Compound  Space group  expt.  Functional  Result
Al2Ge2O5(OH)4  P1  -  r2SCAN+rVV10  density 3.36 g/cm³; energy above competing phases 50 meV/atom; cohesive energy 4.99 eV/atom
LaBiOS2  P4/nmm  -  r2SCAN+rVV10  density 6.26 g/cm³; energy above competing phases -5 meV/atom; cohesive energy 5.14 eV/atom
Li3OsO4  C2/c  -  r2SCAN  density 6.36 g/cm³; energy above competing phases 6 meV/atom; cohesive energy 4.82 eV/atom
germanium difluoride  P41212  GeF2 (P212121): cohesive energy 4.19 eV per atom (heats of formation); GeF2 (orthorhombic, P212121): density 3.64 g/cm³ (298 K)  PBE  density 3.24 g/cm³; energy above competing phases -28 meV/atom; cohesive energy 4.11 eV/atom
CsMn2AsPo  Cmcm  -  r2SCAN+rVV10  density 5.82 g/cm³; cohesive energy 3.31 eV/atom
NiV3S6  P-1  -  r2SCAN  density 4.01 g/cm³; energy above competing phases 36 meV/atom; cohesive energy 4.65 eV/atom; states at Fermi level 0.41 per eV per atom
RbAgSe  P63/mmc  -  r2SCAN  density 5.07 g/cm³; cohesive energy 2.86 eV/atom
sodium sulphate  I-42m  Na2SO4 (Fddd): cohesive energy 2877.2 kJ/mol (enthalpy of atomisation at 298 K); Na2SO4 (thenardite, Fddd): density 2.664 g/cm³ (298 K)  PBE  density 2.02 g/cm³; energy above competing phases 10 meV/atom; cohesive energy 4.32 eV/atom
K2TiBrCl5  I4mm  -  r2SCAN+rVV10  density 2.71 g/cm³; energy above competing phases 4 meV/atom; cohesive energy 3.71 eV/atom
YNi2Ge2  I4/mmm  -  r2SCAN+rVV10  density 7.42 g/cm³; energy above competing phases -54 meV/atom; cohesive energy 5.19 eV/atom; states at Fermi level 0.60 per eV per atom
bcc zirconium  -  density 6.45 g/cm³ (β, high-temperature phase, first solid formed on freezing); Zr (hcp, P63/mmc): cohesive energy 146 kcal/mol (heat of sublimation)  r2SCAN  density 6.61 g/cm³; energy above competing phases 131 meV/atom; cohesive energy 5.56 eV/atom; states at Fermi level 1.69 per eV per atom
ilmenite lithium niobate  -  LiNbO3 (R3c): density 4.64 g/cm³ (298 K)  PBE  density 4.28 g/cm³; energy above competing phases 18 meV/atom; cohesive energy 6.15 eV/atom
PbEuZr2O6  Imm2  -  r2SCAN  density 7.58 g/cm³; energy above competing phases 47 meV/atom; cohesive energy 6.47 eV/atom
Cu2UO2(PO4)2  C2/m  -  r2SCAN  density 4.98 g/cm³; energy above competing phases -45 meV/atom; cohesive energy 5.46 eV/atom
Y2MgSi2  P4/mbm  -  PBE  density 3.95 g/cm³; energy above competing phases -51 meV/atom; cohesive energy 4.54 eV/atom; states at Fermi level 0.33 per eV per atom
Ba3AlP3  Cmce  -  r2SCAN+rVV10  density 4.17 g/cm³; energy above competing phases -35 meV/atom; cohesive energy 4.26 eV/atom